Computed values

compound	case	functional	remark	transition level above valence band of amorphous InGaZnO4 (+2/0) [eV]
O vacancy decorated with 2 H atoms near the amorphous Al2O3/amorphous InGaZnO4 interface	a-InGaZnO4 side of interface 2, d = 1.6 Å	DFT (r2SCAN)	one site in one model; one charge is only metastable; the glass itself may hold the carrier; the passivant doesn't stay bonded at the defect; the same calculation in HSE06 missed its lab check	2.40
O-vacancy defect near the interface of an amorphous SiO2 film on amorphous InGaZnO4 (model #2)	a-SiO2 side of interface 2, d = 0.5 Å	hybrid DFT (HSE06)	one site in one model; includes a wider rearrangement of the stack; this method missed its lab check	2.60